NiSnGe (F-43m) was studied in optPBE-vdW, where its largest normal-mode wavenumber at the simulation cell's Brillouin-zone center equals 189.1 cm^-1 and its enthalpy of mixing ΔH$_{mix}$ from the Fm$\bar{3}$m end members NiSn$_2$ and NiGe$_2$ equals 29.41 meV per atom.
Within GGA-PBEsol, MgV4AlC2 (P-6m2) is found to have an E$_{form}$ of -0.4 eV per atom.
Within LAK, MgS (P4/nmm) is found to have a calculated minimum direct energy gap of 3.524 eV.
Within GGA-PBEsol, Cu3Ni2 (C2/m) is found to have an E$_{form}$ of 0.1 eV per atom.
Br2ICl (C2/m) (-3% biaxial strain in the (001) plane) was studied in HSE06+D3, where its longest Br bond length in the first coordination shell equals 2.703 angstrom and its ε$_{zz}$ (z normal to the (001) plane) equals 3.023 %.
Zr2AuCu (I4/mmm) was studied in PET-OMat-S (machine-learned potential) (remark: doubtful: it relaxed to a cell whose proportions differ from the given one's by over 8%), where its E$_{form}$ equals -0.3 eV per atom.
Within r²SCAN+D3(BJ)-ATM, AsBaBiO$_6$ (P312) is found to have an ε$_s$ of 11.
Pd2AuInSn (P3m1) was studied in optB88-vdW, where its electronic DOS in a window of about ±0.2 eV centered on the Fermi energy equals 0.447 states/eV per atom.
SnV$_2$ (I4/mmm) (-1% biaxial strain in the (100) plane) was studied in GGA-PBEsol, where its electronic DOS in a window of about ±0.2 eV centered on the Fermi energy equals 0.669 states/eV per atom, its average electron speed at the Fermi level equals 3.257 10⁵ m/s, its energy relative to the unstrained structure equals 2.352 meV per atom and its mean biaxial stress (tension positive) equals -2.524 GPa.
ordered HgS$_{0.25}$Te$_{0.75}$ (C2/m) was studied in GGA-PBEsol, where its E$_{form}$ equals -0.1 eV per atom.
ordered Ca$_3$In$_{0.5}$Ga$_{0.5}$O (Fm$\bar{3}$m) was studied in vdW-DF-C09, where its atomic volume equals 22 A^3/atom.
C$_8$LaY$_3$ (Immm) was studied in TPSS, where its calculated band gap E$_g$ equals 0.0 eV.